Simulation summary

Formula; Symmetry; Case; Method; Remark; Dissociative adsorption barrier of gas-phase H2 (RPBE) [eV]; DFT-RPBE transition state energy for dissociative chemisorption of H2 [eV]; DFT-RPBE energy of side-by-side H2 dissociation products [eV]
GaMn7N2 (0 0 1); P4/mmm; -; RPBE; on the Mn2N side of (001), next to Mn; 0.52; 0.52; -0.08
L12 FePd3; Pm-3m; (111) surface; RPBE; on (111), next to Pd; 0.31; 0.31; -0.52